Simulation summary

ordered Ta$_{0.5}$Nb$_{0.5}$ (space group Cmmm, no. 65), +2.25% shear strain between [010] and [001] | SevenNet-l3i5 (machine-learned potential) | lowest optical phonon at the zone centre (negative if imaginary): 99.22 cm⁻¹
Ge2SSe, sheet, +4% uniaxial strain along a shortest lattice vector, other dimensions held | PBEsol | lowest optical phonon at the zone centre (negative if imaginary): 58.27 cm⁻¹
zinc-blende mercuric selenide, +1.5% biaxial strain in the (001) plane | PBE | lowest optical phonon at the zone centre (negative if imaginary): 109.1 cm⁻¹
hafnia (space group P4$_2$/nmc, no. 137), -1% uniaxial strain along [001] | PBE | lowest optical phonon at the zone centre (negative if imaginary): 52.57 cm⁻¹
PbZnSSe (space group Pmm2, no. 25) | PET-OMAD-S (machine-learned potential) | lowest optical phonon at the zone centre (negative if imaginary): -97.69 cm⁻¹
CuPt-ordered In$_{0.5}$Ga$_{0.5}$As (space group R3m, no. 160) | MACE-MPA-0 (machine-learned potential) | lowest optical phonon at the zone centre (negative if imaginary): 48.72 cm⁻¹
hcp cobalt (space group P6$_3$/mmc, no. 194), at 10 GPa | PBEsol | lowest optical phonon at the zone centre (negative if imaginary): 174.9 cm⁻¹
Sr2ZrTiO6 (space group Amm2) | MACE-MPA-0+D3(BJ) (machine-learned potential) | lowest optical phonon at the zone centre (negative if imaginary): 68.58 cm⁻¹
Mn$_2$ZrGeO$_6$ (space group R3, no. 146) | rigid-ion Morse (force field) | lowest optical phonon at the zone centre (negative if imaginary): 124.6 cm⁻¹
scandium aluminate (space group P3m1, no. 156), at 10 GPa | SevenNet-0 (machine-learned potential) | lowest optical phonon at the zone centre (negative if imaginary): 166.9 cm⁻¹
ordered Mg$_{0.5}$Hg$_{0.5}$Se (space group P3m1, no. 156), -0.75% uniaxial strain along [1-100] | SevenNet-l3i5 (machine-learned potential) | lowest optical phonon at the zone centre (negative if imaginary): 38.40 cm⁻¹
YSc2N3 (space group P-3m1), +1.6% uniaxial strain along [1-100] | PBE | lowest optical phonon at the zone centre (negative if imaginary): 138.1 cm⁻¹
Bi$_2$OSCl$_2$ (space group P$\bar{4}$m2, no. 115) | r²SCAN+D4 | lowest optical phonon at the zone centre (negative if imaginary): -94.94 cm⁻¹
sphalerite-type cadmium telluride, -2.4% biaxial strain in the (001) plane | PET-OMAD-S (machine-learned potential) | lowest optical phonon at the zone centre (negative if imaginary): 146.3 cm⁻¹
TaCuAl$_2$ (space group I4/mmm, no. 139) | PBE | lowest optical phonon at the zone centre (negative if imaginary): -25.45 cm⁻¹
InSb$_3$SeTe$_5$ (space group Cm, no. 8) | MACE-MPA-0+D3(BJ) (machine-learned potential) | lowest optical phonon at the zone centre (negative if imaginary): -25.29 cm⁻¹